Simulation summary

[DFT (LDA)] MgCdZn2Te2S2 in P2: average volume per atom = 25.3 Å3/atom
[DFT (r2SCAN)] MoRu₂Ni in P6̄m2, no. 187, at a pressure of 4.5 GPa: average volume per atom = 13.2 Å3/atom